r2SCAN predicts that PtSr$_{2}$O$_{3}$ (Immm) (remark: has imaginary modes) has a softest phonon mode frequency (negative if unstable) of -172 1/cm, a highest phonon frequency ω$_{max}$ of 852 1/cm and a maximum longitudinal phonon frequency at the Gamma point of 762 1/cm.

r2SCAN gives SnCu$_{3}$Cs$_{2}$F$_{12}$ (R$\bar{3}$m) (remark: has imaginary modes) a softest phonon mode frequency (negative if unstable) of -27 1/cm, a highest phonon frequency ω$_{max}$ of 603 1/cm and a maximum longitudinal phonon frequency at the Gamma point of 599 1/cm.

r2SCAN predicts that TbBa$_{2}$SbO$_{6}$ (Fm$\bar{3}$m) (remark: has imaginary modes) has a softest phonon mode frequency (negative if unstable) of -29 1/cm and a highest phonon frequency ω$_{max}$ of 764 1/cm.

r²SCAN+U+rVV10 predicts that MnSe2I12 (C2/m) (remark: has imaginary modes) has a softest phonon mode frequency (negative if unstable) of -91 1/cm.

r2SCAN gives AgSeF$_{5}$ (Cc) (remark: has imaginary modes) a softest phonon mode frequency (negative if unstable) of -14 1/cm, a highest phonon frequency ω$_{max}$ of 686 1/cm and a maximum longitudinal phonon frequency at the Gamma point of 686 1/cm.

r²SCAN+rVV10 predicts that MoW$_{2}$Te$_{6}$ (P$\bar{6}$m2) (remark: has imaginary modes) has a softest phonon mode frequency (negative if unstable) of -7 1/cm, a highest phonon frequency ω$_{max}$ of 293 1/cm and a maximum longitudinal phonon frequency at the Gamma point of 293 1/cm.

r²SCAN+rVV10 gives V$_{2}$Ba$_{3}$S$_{8}$ (R$\bar{3}$m) (remark: has imaginary modes) a softest phonon mode frequency (negative if unstable) of -35 1/cm, a highest phonon frequency ω$_{max}$ of 555 1/cm and a maximum longitudinal phonon frequency at the Gamma point of 554 1/cm.

r²SCAN+rVV10 predicts that SnAu$_{2}$CaS$_{4}$ (I222) (remark: has imaginary modes) has a softest phonon mode frequency (negative if unstable) of -74 1/cm, a highest phonon frequency ω$_{max}$ of 359 1/cm and a maximum longitudinal phonon frequency at the Gamma point of 359 1/cm.

r²SCAN+U gives NiSrBaF$_{6}$ (P$\bar{3}$1c) (remark: has imaginary modes) a softest phonon mode frequency (negative if unstable) of -41 1/cm, a highest phonon frequency ω$_{max}$ of 438 1/cm and a maximum longitudinal phonon frequency at the Gamma point of 438 1/cm.

r²SCAN+rVV10 gives SnSr$_{4}$Te$_{5}$ (I4/mmm) (remark: has imaginary modes) a softest phonon mode frequency (negative if unstable) of -68 1/cm, a highest phonon frequency ω$_{max}$ of 164 1/cm and a maximum longitudinal phonon frequency at the Gamma point of 164 1/cm.

r2SCAN gives Cu$_{2}$VO$_{7}$As (Cm) (remark: has imaginary modes) a softest phonon mode frequency (negative if unstable) of -54 1/cm, a highest phonon frequency ω$_{max}$ of 1005 1/cm and a maximum longitudinal phonon frequency at the Gamma point of 1005 1/cm.

r²SCAN+U gives Fe$_{2}$Sr$_{3}$TeO$_{9}$ (P$\bar{3}$m1) (remark: has imaginary modes) a softest phonon mode frequency (negative if unstable) of -112 1/cm and a highest phonon frequency ω$_{max}$ of 786 1/cm.

r2SCAN predicts that Ba$_{2}$TeO$_{5}$ (C2/c) (remark: has imaginary modes) has a softest phonon mode frequency (negative if unstable) of -14 1/cm, a highest phonon frequency ω$_{max}$ of 737 1/cm and a maximum longitudinal phonon frequency at the Gamma point of 737 1/cm.

r²SCAN+U predicts that CrAl$_{2}$La$_{3}$O$_{9}$ (P$\bar{3}$m1) (remark: has imaginary modes) has a softest phonon mode frequency (negative if unstable) of -149 1/cm and a highest phonon frequency ω$_{max}$ of 803 1/cm.

r2SCAN predicts that Li2HfO3 (C2/c) (remark: has imaginary modes) has a softest phonon mode frequency (negative if unstable) of -39 1/cm, a highest phonon frequency ω$_{max}$ of 813 1/cm and a maximum longitudinal phonon frequency at the Gamma point of 813 1/cm.

r²SCAN+rVV10 gives In$_{2}$SeS$_{2}$ (P$\bar{3}$m1) (remark: has imaginary modes) a softest phonon mode frequency (negative if unstable) of -55 1/cm, a highest phonon frequency ω$_{max}$ of 314 1/cm and a maximum longitudinal phonon frequency at the Gamma point of 303 1/cm.

r2SCAN gives LaTa3O9 (C2/m) (remark: has imaginary modes) a softest phonon mode frequency (negative if unstable) of -86 1/cm, a highest phonon frequency ω$_{max}$ of 993 1/cm and a maximum longitudinal phonon frequency at the Gamma point of 992 1/cm.

r²SCAN+U gives WMn$_{2}$Sr$_{3}$O$_{9}$ (P$\bar{3}$m1) (remark: has imaginary modes) a softest phonon mode frequency (negative if unstable) of -97 1/cm.

r2SCAN gives TcNa$_{2}$F$_{6}$ (P$\bar{3}$m1) (remark: has imaginary modes) a softest phonon mode frequency (negative if unstable) of -121 1/cm, a highest phonon frequency ω$_{max}$ of 662 1/cm and a maximum longitudinal phonon frequency at the Gamma point of 662 1/cm.

r2SCAN gives BaSr2Sc2O6 (I4/mmm) (remark: has imaginary modes) a softest phonon mode frequency (negative if unstable) of -79 1/cm, a highest phonon frequency ω$_{max}$ of 748 1/cm and a maximum longitudinal phonon frequency at the Gamma point of 748 1/cm.

r²SCAN+rVV10 gives Cs3In2I7 (I4/mmm) (remark: has imaginary modes) a softest phonon mode frequency (negative if unstable) of -28 1/cm.

r2SCAN predicts that VIn$_{3}$O$_{7}$ (Cmcm) (remark: has imaginary modes) has a softest phonon mode frequency (negative if unstable) of -273 1/cm and a highest phonon frequency ω$_{max}$ of 1025 1/cm.

r2SCAN gives Ba4TiRu3O12 (R-3m) (remark: has imaginary modes) a softest phonon mode frequency (negative if unstable) of -82 1/cm and a highest phonon frequency ω$_{max}$ of 749 1/cm.

r2SCAN gives MoSrBa$_{2}$O$_{6}$ (I4/m) (remark: has imaginary modes) a softest phonon mode frequency (negative if unstable) of -23 1/cm and a highest phonon frequency ω$_{max}$ of 785 1/cm.

r2SCAN gives LaNaP$_{2}$O$_{7}$ (Pnma) (remark: has imaginary modes) a softest phonon mode frequency (negative if unstable) of -49 1/cm, a highest phonon frequency ω$_{max}$ of 1232 1/cm and a maximum longitudinal phonon frequency at the Gamma point of 1232 1/cm.

r²SCAN+U gives FeLaCaO$_{4}$ (I4mm) (remark: has imaginary modes) a softest phonon mode frequency (negative if unstable) of -124 1/cm, a highest phonon frequency ω$_{max}$ of 774 1/cm and a maximum longitudinal phonon frequency at the Gamma point of 734 1/cm.

r²SCAN+U predicts that OsFeSr$_{2}$O$_{6}$ (Fm$\bar{3}$m) (remark: has imaginary modes) has a softest phonon mode frequency (negative if unstable) of -128 1/cm and a highest phonon frequency ω$_{max}$ of 815 1/cm.

r2SCAN gives Ag3HfF8 (Pm-3m) (remark: has imaginary modes) a softest phonon mode frequency (negative if unstable) of -207 1/cm.

r2SCAN gives SnSrSiS$_{4}$ (P2$_{1}$/m) (remark: has imaginary modes) a softest phonon mode frequency (negative if unstable) of -72 1/cm, a highest phonon frequency ω$_{max}$ of 599 1/cm and a maximum longitudinal phonon frequency at the Gamma point of 599 1/cm.

r2SCAN gives CrLa$_{6}$O$_{12}$ (R$\bar{3}$) (remark: has imaginary modes) a softest phonon mode frequency (negative if unstable) of -78 1/cm and a highest phonon frequency ω$_{max}$ of 651 1/cm.

r2SCAN predicts that RbGd(NH2)4 (C2/c) (remark: has imaginary modes) has a softest phonon mode frequency (negative if unstable) of -107 1/cm and a highest phonon frequency ω$_{max}$ of 3498 1/cm.

r2SCAN predicts that V$_{2}$Ta$_{2}$BaO$_{11}$ (R$\bar{3}$m) (remark: has imaginary modes) has a softest phonon mode frequency (negative if unstable) of -36 1/cm, a highest phonon frequency ω$_{max}$ of 1057 1/cm and a maximum longitudinal phonon frequency at the Gamma point of 1057 1/cm.